Calculated properties

* first transition state in aqueous cleavage of the Ge-Si bond of Ge(OH)₃-SiH₃ (cluster model of SiGe) by OH⁻ with N(CH₃)₄⁺, 3 further explicit waters, etchant at 1 mol/L, its parts already together, associative path; at this point: Ge-O forms: B3LYP-D4/C-PCM Ge–Si distance to the leaving group 2.383 angstrom, imaginary frequency magnitude 83 1/cm, d(Ge–O) of the forming bond 2.567 angstrom, bond angle between the attacking and departing groups 76 °
* amorphous Al2O3 with 7.2 OH per nm², N atom (in NH; bonded to H, and to O of the surface; accepting an H bond from O) of reacted atomic N (turned into NH (with H from the slab, on O)), coverage 0.90 per nm²: HSE06 ΔSCF on r²SCAN+rVV10 geometries (remark: not checked against measurements; one small patch, and a learned potential made the glass; the surface is metastable, as it has a lower form; other products may be lower; less sure, as electrons probably drifted into a level that the hole pulls down; about the mean of a spin-split line) ΔBE(N 1s) vs. gas-phase NH₃ (reference N bonded to 3 H) -0.08 eV